r2SCAN meta-GGA gives hexagonal SiC (4H, P6₃mc) with 1.3×10²¹ Pb atoms/cm³ occupying 2.78% of the Si positions (periodic array of neutral dopants, site beside 4 C (hexagonal), at the undoped r2SCAN lattice, a competing form, moved to the site beside 4 C (quasi-cubic), site symmetry 3m) (remark: not checked against measurements) a relative energy ΔE with respect to the lowest-energy configuration of site symmetry 3m of 0.09 eV, an average bond length around Pb of 2.138 angstrom, a shortest distance from Pb to an atom in its first coordination shell of 2.136 angstrom, a longest Pb nearest-neighbor bond length of 2.142 angstrom and a deviation of the lead position from the ideal site of 0.03 angstrom. RPBE ΔSCF on r²SCAN+rVV10 geometries gives a C atom (bonded to H and 2 C, and to 2 Ta of the surface; C-C 1.45 to 1.50 Å, C-surface Ta 2.35 to 2.42 Å) of intact adsorbed pyridine on bare Ta(110) surface (coverage 0.81 per nm²) (remark: not checked against measurements) a core-level C 1s binding-energy shift (relative to C bonded to H and 2 C in gaseous pyridine, 1.39 and 1.39 Å from its heavy neighbours, after adding the adsorbate-free surface's work function) of -1.69 eV. HSE06 hybrid DFT gives the v_O-N_O associate in hexagonal La2O3 (charge 0, spin 1/2, on the O site with 6 La at a mean 2.73 Å and the O site with 4 La at a mean 2.39 Å, about Cs symmetry, nucleus: O with 4 La at 2.30 to 2.45 Å, 2.3 Å from the atom with the most spin) a Np↑ − Np↓ in the atom's PAW sphere of 0.003 electrons. HSE06 on r²SCAN geometries gives Pb-doped AlN (P63mc, 2.78% of Al sites substituted, 1.3×10²¹ cm⁻³) (periodic array of neutral dopants, at the undoped r2SCAN lattice, no spin-orbit coupling) (remark: not checked against measurements) a calculated undoped band-gap energy Eg0 of 5.582 eV and a calculated doped-supercell band gap (filled to empty bands, sampled k-points) of 1.121 eV.